rhombohedral CrNaSe2 (R-3m), +1.5% shear, axes [0001] and [1-100] by DFT-PBEsol -> lowest zone-centre optic mode frequency (negative when imaginary) 118.6 1/cm
monoclinic TiLuSi2O7 (C2/c) by SevenNet-l3i5 (machine-learned potential) -> lowest zone-centre optic mode frequency (negative when imaginary) 67.61 1/cm
fluorite-type CoSi2 (Fm-3m) by MACE-MPA-0 (machine-learned potential) -> lowest zone-centre optic mode frequency (negative when imaginary) 314.4 1/cm
rhombohedral GeZrN2 (R-3m) by optB88-vdW -> lowest zone-centre optic mode frequency (negative when imaginary) -148.3 1/cm